| crystal | space group | case | method | remark | ¹⁷⁷Hf A-tensor eigenvalue of smallest magnitude [MHz] | intermediate-magnitude principal value of the ¹⁷⁷Hf hyperfine tensor [MHz] | ¹⁷⁷Hf A-tensor eigenvalue of largest magnitude [MHz] |
|---|---|---|---|---|---|---|---|
| monoclinic HfO2 | P21/c, no. 14 | vacancy-H pair (V_{O}–H_{i}), charge -2, spin 1/2, on the O site with 4 Hf at a mean 2.20 Å, about C1 symmetry, nucleus: Hf with 6 O at 2.06 to 2.26 Å, 3.38 Å from the atom with the most spin | HSE06 | hardly checked against measurements for such a metal; the orbital term is left out, and may be large; the isotropic part lacks core polarization | 75.1 | 80.4 | 97.8 |